## P_Si–H near the SiO₂-on-Si(001) interface, model 3, Si side of interface 1, d = 7.7 Å
HISS results
remark: one site in one model; the passivant doesn't stay bonded at the defect; not checked against measurements
passivation energy relative to H₂ molecules (negative if exothermic) with the Fermi level at Si midgap: 1.34 eV

## a C vacancy with added H near the interface of SiO2 on the polar faces of 4H-SiC, 3.8 Å into the 4H-SiC from interface 1, the Si face, (0001), of 4H-SiC against SiO2
DFT-HSE06 results
remark: one site in one model; not checked against measurements
energy change on passivation with the atomic chemical potential set by H₂ molecules and the Fermi level at the center of the 4H-SiC bandgap (negative if energy is released): -0.46 eV

## H-decorated V_N near the interface between Si₃N₄ and the polar GaN surfaces, Si₃N₄/GaN interface 1, gallium-polar (0001) orientation of the GaN, 1.4 Å into the GaN
HISS results
remark: one site in one model; the passivant doesn't stay bonded at the defect; its depth differs with its charge; not checked against measurements
passivation energy ΔE_pass w.r.t. molecular H₂ at EF − E_VBM = Eg/2 in GaN (< 0 if exothermic): -0.60 eV